Computed values

crystal	symmetry	system	functional	remark	result
wurtzite Al₀.₆₇Sc₀.₃₃N with 2.08% Ti on the cation sublattice and 2.08% C on the anion sublattice	-	zero pressure, single Al₃₁Sc₁₆TiCN₄₇ SQS realization, uniform (no nucleation or domain walls) switching through the layered hexagonal structure	r2SCAN+rVV10	-	mean anion–cation relative displacement 1.025 Å; effective charge per anion over the polarization reversal path -3.04 e
(101) surface of α-cristobalite SiO₂ with 4.9 Q³ silanols/nm²	-	band of the O-H stretch of hydrogen-bonded OH bonded to Si (the lower in wavenumber of 2 such; one mode per cell) at the reacting site after the step O-H* + SiMe2(NMe2)2 → O-SiMe2(NMe2)* + HNMe2, cell area 1.6 nm²	DFT-PBEsol	such values missed their lab check in r2SCAN+rVV10; the product may have lower forms	harmonic normal-mode frequency 1928 cm⁻¹
interstitial F at the metastable form of the coincidence interface of Al-terminated θ-CuAl2(001) with Ta-terminated WC-type TaN(0001)	-	1 solute per 1.08 nm², 3:15 surface unit cell match, twist angle 15°, TaN strain 0.1% and -3.7%	DFT-PBEsol	not checked against measurements; an idealized interface, with no sites tried inside the TaN; the clean interface may be only metastable	energy of the solute at its most stable segregation site minus that at an interstitial site in bulk CuAl₂ -0.77 eV
GaN	-	sodium on the gallium site (NaGa), charge +1, spin 3/2, about C3v symmetry, nucleus: Ga with 4 N at 1.91 to 1.96 Å, 3.35 Å from the atom with the most spin, mean of 3 alike	PBEsol on HSE06 geometries	-	⁶⁹Ga quadrupole coupling constant -10.6 MHz; net unpaired spin inside the atomic Voronoi polyhedron 0.001 electrons
reaction IrF₂(OH)(g) → IrF₂(g) + OH(g)	-	-	CCSD(T)//ωB97X-D3(BJ)	not checked against measurements	bond dissociation energy D_0 2.61 eV
the gas-phase dissociative ionization e⁻ + Al(allyl)Me2 → Al(allyl)Me + CH3⁺ + 2 e⁻	-	-	r2SCAN-D4//ωB97X-D3(BJ)	not checked against measurements	thermochemical threshold at 0 K 13.17 eV
reaction Al(hfac)I* → AlI* + hfac* on Al-terminated θ-CuAl2(001)	-	hfac: hexafluoroacetylacetonate	harmonic transition-state theory on r2SCAN+rVV10//rev-vdW-DF2	the same calculation in rev-vdW-DF2 missed its lab check on barriers; the saddle has no imaginary mode on a rigid slab	log10(k1/s⁻¹), forward step, T = 200 °C 5.0; log10(k1/s⁻¹), forward step, T = 300 °C 6.5; log10(k1/s⁻¹), forward step, T = 400 °C 7.6
atomic O adsorbed on bare cubic TaN(100), distorted	-	coverage 0.65 per nm²	r2SCAN+rVV10	a lower magnetic state wasn't used; distant slab atoms move, so it may depend on the cell's size; the thin slab distorts; the surface is metastable, as it has a lower form; a bond of the surface opens	Bader net charge on the adsorbed molecule or its fragments -1.19 e; work function change upon adsorption 0.21 eV; adsorbate spin magnetic moment from Hirshfeld partitioning (absolute value) 0.00 μB
BH2OH adsorbed on Mo(110)	-	-	r2SCAN+rVV10//rev-vdW-DF2	the same calculation in rev-vdW-DF2 missed its lab check on binding energies	ΔG of adsorption at 200 °C and a pressure of 10 Pa, harmonic adsorbate model -1.13 eV; ΔG of adsorption at 300 °C and a pressure of 10 Pa, harmonic adsorbate model -0.86 eV; ΔG of adsorption at 400 °C and a pressure of 10 Pa, harmonic adsorbate model -0.60 eV
B-doped SiGe (F-43m, 7.3×10²⁰ cm⁻³, 3.12% of Ge sites substituted)	-	non-SOC calculation, ordered alloy host at its undoped r2SCAN lattice constants, periodic neutral impurity array	HSE06 on r2SCAN geometries	this method missed its lab check	hole optical effective mass 0.324 m0; bare plasma energy 1.77 eV
gas-phase dissociative electron attachment e⁻ + MoO2Cl(OiPr) → MoO2(OiPr)⁻ + Cl	-	-	PBE0-D3(BJ)//ωB97X-D3(BJ)	not checked against measurements	thermochemical threshold at 0 K 2.65 eV
an extra Ga atom in hydrogenated amorphous silicon carbide (SiC:H) with 42% H	-	mean over cells' lowest sites	HSE06 on r2SCAN geometries	not checked against measurements; the glass is a bond-switching model	ε(+/0) − Ev 1.70 eV
a Si dangling bond (backed by three O) near the interface of SiO2 on Si(110) (model 2)	-	3.5 Å into the amorphous SiO2 from interface 1	DFT-r2SCAN	one site in one model; shallow levels aren't counted	stable charge state at the Si VBM 1 e; stable charge state with the Fermi level at the conduction band minimum of Si 0.00 e
TiN	Fm-3m	Fe migration by the interstitial mechanism	PBEsol on r2SCAN geometries	not checked against measurements	barrier to long-range 3D migration 0.75 eV; highest saddle-point energy along the Fe diffusion path relative to bulk Fe 7.11 eV
corundum (Al₂O₃)	-	indium interstitial (Inᵢ), lowest-energy state along the hop path	DFT-PBEsol	not checked against measurements	lowest diagonal component of the elastic dipole tensor in its principal axes, for charge state +3 and a Fermi level at the valence band edge (positive if it swells the crystal) 19.7 eV; P2 (principal elastic dipole components ordered P1 ≤ P2 ≤ P3, positive = expansive), q = +3, EF = E_VBM 24.7 eV; elastic dipole tensor, max. principal value (q = +3, EF at VBM, > 0 for expansion) 57.2 eV
SiFI₂* dissociation into SiI₂* and F* on the Si-terminated C49-TiSi₂(021) surface (a < c < b)	-	-	RPBE//rev-vdW-DF2	the surface itself rearranges; only an estimate, as no saddle converged	ETS − EIS, with the adsorbed reactant as initial state 0.88 eV
MnP-type NiSi	Pnma	Cr on Ni's site	RPBE	not checked against measurements	relaxation volume 3.1 Å³; local moment of the impurity atom 0.8 μB; total magnetization change on defect formation 0.8 μB; formation energy sensitivity to equibiaxial tensile strain in the (001) plane, ∂E_form/∂ε 36 meV/%; dE_f/dε (uniaxial stress ∥ [100], tensile ε > 0) -34 meV/%
fluorinated (111) facet of bixbyite In₂O₃ carrying 3.4 F per square nanometre	-	ligand transfer F* + HCl → Cl* + HF, which hands Cl to a top In atom (originally bonded to 3 O and 3 F), 1.78 nm² surface cell	transition-state theory on HSE06-D3(BJ)//r2SCAN+rVV10	r2SCAN+rVV10 missed its lab check on barriers; a barrierless path may exist	log10 of the rate per empty site in s⁻¹ for gas-phase reactant at 1 Torr crossing the barrier at 150 °C 0.7; log10 of the rate per empty site in s⁻¹ for gas-phase reactant at 1 Torr crossing the barrier at 250 °C 1.1; log10 of the rate per empty site in s⁻¹ for gas-phase reactant at 1 Torr crossing the barrier at 350 °C 1.3; log10 k_ads→TS (s⁻¹) at 150 °C, adsorbed state as reactant 7.5; log10 k_ads→TS (s⁻¹) at 250 °C, adsorbed state as reactant 8.2; log10 k_ads→TS (s⁻¹) at 350 °C, adsorbed state as reactant 8.7
amorphous mixed oxide of indium, gallium and zinc in the atomic proportions 3:1:2	-	In atom (with a share of the trapped electrons; neighbours O at 2.08, 2.11, 2.24 and 2.27 Å; nearest metal In at 2.81 Å; 5.21 Å from the defect) at interstitial H (charge -1; as a hydroxyl; nearest metals In at 2.6 Å, In at 2.6 Å, Ga at 2.7 Å, Zn at 2.8 Å and In at 3.1 Å)	HSE06 on r2SCAN geometries	such values missed their lab check, which had only other elements; a learned potential made the glass; it may ionize in a larger cell; metals trap two of the electrons, and in HSE06 such forms are almost never as stable as charge +1	C_Q (e²qQ/h) of ¹¹⁵In 318 MHz; quadrupolar asymmetry parameter ηQ 0.66
amorphous InGaZnO4 (cooled at 270 K/ps)	-	O atom (bonded to 1 In, 1 Ga and 1 Zn; 2.85 Å from the defect) at an O vacancy holding one H (charge +1; as H on metal; the missing O was bonded to 2 In and 2 Zn; nearest metals Zn at 1.8 Å, Zn at 1.8 Å, In at 2.6 Å, In at 2.7 Å and Ga at 2.8 Å)	LAK on r2SCAN geometries	such values missed their lab check; a learned potential made the glass; the sign means little, as η is near 1	¹⁷O quadrupole coupling C_Q (eQV_zz/h) -5.22 MHz
gaseous Zn(C2H5)(dmap)	-	10 Pa in 100 Pa of N2, dmap: 1-dimethylamino-2-propoxide	unimolecular rate theory on r2SCAN-D4//PBE0-D3(BJ)	the same calculation in ωB97M-V missed its lab check on main-group rates	log10 of the total unimolecular decomposition rate constant in s⁻¹ at 100 °C, one-step channels -5.2; log10 of the total unimolecular decomposition rate constant in s⁻¹ at 200 °C, one-step channels -1.2; log10 of the total unimolecular decomposition rate constant in s⁻¹ at 300 °C, one-step channels 1.3; log10 of the total unimolecular decomposition rate constant in s⁻¹ at 400 °C, one-step channels 3.2; T_dec (total one-step unimolecular decomposition rate = 0.01 s⁻¹) 175 °C
gas-phase dissociative electron attachment e⁻ + AlMeCl2 → AlCl2⁻ + CH3	-	-	B2GP-PLYP-D3(BJ)//ωB97X-D3(BJ)	not checked against measurements	thermochemical threshold at 0 K 1.25 eV
one additional H atom incorporated in an amorphous Ta₅₀N₃₂O₁₈ matrix	-	averaged over cells, 50% occupancy of the most stable site in equilibrium with ideal H₂ gas	PBEsol on rescaled r2SCAN geometries	not checked against measurements; a learned potential made the glass	common logarithm of the gas pressure p (bar) at 25 °C -13.9; common logarithm of the gas pressure p (bar) at 100 °C -9.7; common logarithm of the gas pressure p (bar) at 400 °C -2.2
cleavage of the Si–Ge bond by NH₃ in water for the SiH₂(GeH₃)-GeH₃ cluster model of SiGe	-	1 M etchant, +3 explicit H2O, direct reaction, no adduct formed	r2SCAN-D4/SMD//B3LYP-D4	this method missed its lab check	reactant-complex free energy at 25 °C, referenced to the free reactants 28.4 kJ mol⁻¹; Gibbs energy with respect to the infinitely separated reactants of the intermediate with the bond cleaved and a new group attached to the centre at 25 °C 111.4 kJ mol⁻¹; relative Gibbs energy of TS2 (hydrogen transfer, 25 °C, separated reactants as zero) 117.0 kJ mol⁻¹; G_rel of the product complex (25 °C, reference: infinitely separated reactants) 0.8 kJ mol⁻¹